BaAl2Ti2O8 in P-3 by r2SCAN => elastic shear modulus 28.9 GPa, Young's modulus E 77.1 GPa, Poisson coefficient 0.33, mass per unit volume 3.24 g/cm3, K 76.3 GPa, universal anisotropy index A^U 0.32
SrCu10In in Pmmm by r2SCAN => Sr 4d partial density of states at the Fermi level per eV per Sr atom 0.39, Cu 3d partial density of states at the Fermi level per eV per Cu atom 0.10, In 5s partial density of states at the Fermi level per eV per In atom 0.12, In 5p partial density of states at the Fermi level per eV per In atom 0.79
Ta5Ru6Zn in Cmmm by r2SCAN => V/N 15.3 A^3/atom
Rh<sub>3</sub>In<sub>2</sub>Sn<sub>2</sub> in R-3m by r2SCAN => bare Drude plasma energy 3.96 eV, lowest of the three principal unscreened plasma energies 2.85 eV, lowest plasmon excitation energy 15.57 eV, plasmonic figure of merit −ε′/ε″ at 633 nm 0.23, solar energy absorption of an opaque layer 44 %, visible light transmission (VLT) through a 10 nm film 32 %